First-principles data

r²SCAN+rVV10 predicts that a surface Zn atom (bonded to 3 O, and to O of the adsorbate; 1.0 Å below the adsorbate-free surface's top heavy atom) beside reacted CO2 (turned into CHO3 (with OH from the slab, on In and Zn)) on am-InGaZnO₄ with a surface OH concentration of 6.9 per nm² (adsorbate coverage of 0.86 per nm²) (remark: one small patch, and a learned potential made the glass; the surface is metastable, as it has a lower form; other products may be lower) has a minimum Zn–O bond length of 1.85 angstrom, a longest Zn–O bond of 1.99 angstrom and a bond length between surface Zn and adsorbate O of 2.17 angstrom.

r²SCAN+rVV10 predicts that a surface Zn atom (bonded to 3 O, and to Cl of the adsorbate; 0.1 Å above the adsorbate-free surface's top heavy atom; one of 4 alike) beside the adsorbed product of the step HfCl3* → HfCl2* + Cl* (earlier: HfCl4 dissociates at its bond to Cl) on wurtzite (B4) ZnO with a bare (101̄0) surface (adsorbate coverage of 0.75 per nm²) (remark: the product may have lower forms) has a minimum Zn–O bond length of 1.89 angstrom, a longest Zn–O bond of 2.09 angstrom and a bond length between surface Zn and adsorbate Cl of 2.37 angstrom.